At the vdW-DF2 level, the (11-20) facet of HgCd2ZnO4 [P3m1] (d_slab = 3.5 Å) (remark: doubtful: it includes the strain energy of another functional's geometry) shows a γ_surf of 0.66 J/m^2.